Simulation summary

With r2SCAN+rVV10, we obtain for a freestanding HfO<sub>2</sub> membrane with (001) faces and 6 cation layers, derived from the monoclinic P21/c polymorph (unpassivated slab, 2×1 in-plane supercell, 2 Sc in place of Hf and 1 missing O per 53 Å², dopants in the second cation plane) (remark: not checked against measurements) a mean change on doping in the bond vectors of cation layer 1, counted from the face near the dopants of 0.26 Å, a mean change on doping in the bond vectors of cation layer 2, counted from the face near the dopants of 0.31 Å, a mean change on doping in the bond vectors of cation layer 3, counted from the face near the dopants of 0.07 Å, a mean change on doping in the bond vectors of cation layer 4, counted from the face near the dopants of 0.03 Å, a mean change on doping in the bond vectors of cation layer 5, counted from the face near the dopants of 0.02 Å and a mean change on doping in the bond vectors of cation layer 6, counted from the face near the dopants of 0.01 Å. Calculations on a free-standing (100) film of 6 cation layers cut from polar orthorhombic (Pca21) Hf0.5Zr0.5O2 (polar axis c, Hf and Zr in alternate planes, 1×2 cell, bare, doped with 1 Be for Hf and 1 O vacancy per 51 Å² cell, dopants in the middle layers) with r2SCAN+rVV10 (remark: not checked against measurements; the doped film is only metastable) yield an average bond-vector distortion on doping, cation layer 1 counted from the higher-vacuum-level face of the undoped film of 0.03 Å, an average bond-vector distortion on doping, cation layer 2 counted from the higher-vacuum-level face of the undoped film of 0.05 Å, an average bond-vector distortion on doping, cation layer 3 counted from the higher-vacuum-level face of the undoped film of 0.17 Å, an average bond-vector distortion on doping, cation layer 4 counted from the higher-vacuum-level face of the undoped film of 0.70 Å, an average bond-vector distortion on doping, cation layer 5 counted from the higher-vacuum-level face of the undoped film of 0.45 Å and an average bond-vector distortion on doping, cation layer 6 counted from the higher-vacuum-level face of the undoped film of 0.34 Å. With r2SCAN+rVV10, we obtain for a free-standing (101) slab of tetragonal (P42/nmc) HfO<sub>2</sub> with 6 cation layers (orientation referred to a 3.6 Å × 3.6 Å × 5.2 Å cell, uncovered faces, each 45 Å² cell containing 2 In in place of central-layer Hf plus 1 O vacancy) (remark: not checked against measurements; the doped film is only metastable) a mean change on doping in the bond vectors of cation layer 1, counted from the surface, mean of both faces of 0.19 Å, a mean change on doping in the bond vectors of cation layer 2, counted from the surface, mean of both faces of 0.28 Å and a mean change on doping in the bond vectors of cation layer 3, counted from the surface, mean of both faces of 0.24 Å. With r2SCAN+rVV10, we obtain for a freestanding Hf<sub>0.5</sub>Zr<sub>0.5</sub>O<sub>2</sub> membrane with (001) faces and 6 cation layers, derived from the monoclinic P21/c polymorph (Hf and Zr in alternate planes, 2×1 cell, bare, doped with 2 Y for Hf and 1 O vacancy per 53 Å² cell, dopants in the middle layers) (remark: not checked against measurements) an average bond-vector distortion on doping, cation layer 1 counted from the higher-vacuum-level face of the undoped film of 0.23 Å, an average bond-vector distortion on doping, cation layer 2 counted from the higher-vacuum-level face of the undoped film of 0.30 Å, an average bond-vector distortion on doping, cation layer 3 counted from the higher-vacuum-level face of the undoped film of 0.46 Å, an average bond-vector distortion on doping, cation layer 4 counted from the higher-vacuum-level face of the undoped film of 0.25 Å, an average bond-vector distortion on doping, cation layer 5 counted from the higher-vacuum-level face of the undoped film of 0.08 Å and an average bond-vector distortion on doping, cation layer 6 counted from the higher-vacuum-level face of the undoped film of 0.04 Å. Calculations on a freestanding ZrO<sub>2</sub> membrane with (001) faces and 6 cation layers, derived from the antipolar orthorhombic Pbca polymorph (a × b × c = 10.1 × 5.3 × 5.1 Å for indexing, unterminated, 1 Ti_Zr in a 53 Å² surface cell, dopants in the central cation layers) with r2SCAN+rVV10 (remark: not checked against measurements) yield a mean change on doping in the bond vectors of cation layer 1, counted from the surface, mean of both faces of 0.01 Å, a mean change on doping in the bond vectors of cation layer 2, counted from the surface, mean of both faces of 0.03 Å and a mean change on doping in the bond vectors of cation layer 3, counted from the surface, mean of both faces of 0.04 Å. Calculations on an isolated AlN(10-10) slab of 6 cation planes built from the P6_3mc wurtzite phase (3×2 cell, bare, 1 Ga_Al per 92 Å² cell, dopants in the outermost cation layer) with r2SCAN+rVV10 (remark: not checked against measurements) yield a mean change on doping in the bond vectors of cation layer 1, counted from the face near the dopants of 0.02 Å, a mean change on doping in the bond vectors of cation layer 2, counted from the face near the dopants of 0.00 Å, a mean change on doping in the bond vectors of cation layer 3, counted from the face near the dopants of 0.00 Å, a mean change on doping in the bond vectors of cation layer 4, counted from the face near the dopants of 0.00 Å, a mean change on doping in the bond vectors of cation layer 5, counted from the face near the dopants of 0.00 Å and a mean change on doping in the bond vectors of cation layer 6, counted from the face near the dopants of 0.00 Å. With r2SCAN+rVV10, we obtain for a polar o-phase (Pca21) ZrO<sub>2</sub> (100) film with 6 layers of metal ions and vacuum on both sides (P ∥ c, bare 1×2 slab cell, 2 Sc-for-Zr substitution(s) and 1 O vacancy per 51 Å², dopants mid-film) (remark: not checked against measurements) a mean change on doping in the bond vectors of cation layer 1, counted from the surface, mean of both faces of 0.19 Å, a mean change on doping in the bond vectors of cation layer 2, counted from the surface, mean of both faces of 0.24 Å and a mean change on doping in the bond vectors of cation layer 3, counted from the surface, mean of both faces of 0.27 Å. With r2SCAN+rVV10, we obtain for a freestanding ZrO<sub>2</sub> membrane with (-111) faces and 6 cation layers, derived from the monoclinic P21/c polymorph (clean film with 1 Mg on the Zr sublattice and 1 O vacancy per cell (A = 44 Å²), Mg in the center layers) (remark: not checked against measurements) a mean change on doping in the bond vectors of cation layer 1, counted from the surface, mean of both faces of 0.06 Å, a mean change on doping in the bond vectors of cation layer 2, counted from the surface, mean of both faces of 0.09 Å and a mean change on doping in the bond vectors of cation layer 3, counted from the surface, mean of both faces of 0.24 Å. Calculations on a free-standing (-111) film of 6 cation layers cut from monoclinic (P21/c) HfO2 (with 2 H2O taken up on each face, doped with 2 La for Hf and 1 O vacancy per 44 Å² cell, dopants in the middle layers) with r2SCAN+rVV10 (remark: not checked against measurements) yield a mean change on doping in the bond vectors of cation layer 1, counted from the surface, mean of both faces of 0.06 Å, a mean change on doping in the bond vectors of cation layer 2, counted from the surface, mean of both faces of 0.11 Å and a mean change on doping in the bond vectors of cation layer 3, counted from the surface, mean of both faces of 0.43 Å. Calculations on a polar o-phase (Pca21) ZrO<sub>2</sub> (001) film with 6 layers of metal ions and vacuum on both sides (c as the polar axis, (1×2) cell, adsorbates: 2 OH⁻ (positive face) and 2 H⁺ (negative face), defects per 53 Å² cell: 2 Ga_Zr and 1 V_O, dopant site: outermost cation layer at the negative polar face) with r2SCAN+rVV10 (remark: not checked against measurements) yield an average change in bond vectors upon doping, cation layer 1 counted from the polarization-positive face of 0.00 Å, an average change in bond vectors upon doping, cation layer 2 counted from the polarization-positive face of 0.01 Å, an average change in bond vectors upon doping, cation layer 3 counted from the polarization-positive face of 0.01 Å, an average change in bond vectors upon doping, cation layer 4 counted from the polarization-positive face of 0.04 Å, an average change in bond vectors upon doping, cation layer 5 counted from the polarization-positive face of 0.14 Å and an average change in bond vectors upon doping, cation layer 6 counted from the polarization-positive face of 0.51 Å. With r2SCAN+rVV10, we obtain for a free-standing (101) film of 6 cation layers cut from tetragonal (P42/nmc) Hf0.5Zr0.5O2 (indexed on a 3.6 × 3.6 × 5.2 Å cell, Hf and Zr in alternate planes, bare, doped with 2 In for Hf and 1 O vacancy per 45 Å² cell, dopants in the second cation layer) (remark: not checked against measurements; the doped film is only metastable) a mean change on doping in the bond vectors of cation layer 1, counted from the face near the dopants of 0.51 Å, a mean change on doping in the bond vectors of cation layer 2, counted from the face near the dopants of 0.32 Å, a mean change on doping in the bond vectors of cation layer 3, counted from the face near the dopants of 0.10 Å, a mean change on doping in the bond vectors of cation layer 4, counted from the face near the dopants of 0.02 Å, a mean change on doping in the bond vectors of cation layer 5, counted from the face near the dopants of 0.01 Å and a mean change on doping in the bond vectors of cation layer 6, counted from the face near the dopants of 0.01 Å. With r2SCAN+rVV10, we obtain for a free-standing (001) film of 6 cation layers cut from antipolar orthorhombic (Pbca) ZrO2 (indexed on a 10.1 × 5.3 × 5.1 Å cell, bare, doped with 1 Sr for Zr and 1 O vacancy per 53 Å² cell, dopants in the outermost cation layer) (remark: not checked against measurements) a mean change on doping in the bond vectors of cation layer 1, counted from the face near the dopants of 0.74 Å, a mean change on doping in the bond vectors of cation layer 2, counted from the face near the dopants of 0.31 Å, a mean change on doping in the bond vectors of cation layer 3, counted from the face near the dopants of 0.08 Å, a mean change on doping in the bond vectors of cation layer 4, counted from the face near the dopants of 0.04 Å, a mean change on doping in the bond vectors of cation layer 5, counted from the face near the dopants of 0.02 Å and a mean change on doping in the bond vectors of cation layer 6, counted from the face near the dopants of 0.01 Å.